Computed values

Compound, Method, Remark, Bond dissociation energy at 0 K [eV]
gas-phase dissociation ZrCp(NMe2)2 → ZrCp(NMe2) + NMe2, ωB97M-V//ωB97X-D3(BJ), not checked against measurements, 3.88